DFT results

monoclinic AgMg3(CO3)4 (space group C2, monoclinic) by DFT (r2SCAN) => avg. on-site spring constant k of Ag 105 N/m, avg. on-site spring constant k of Mg 155 N/m, avg. on-site spring constant k of C 890 N/m, avg. on-site spring constant k of O 407 N/m
monoclinic triiron tetraselenide by r2SCAN+rVV10 (remark: may be too low, without LO-TO splitting) => highest phonon frequency ω_max 239 1/cm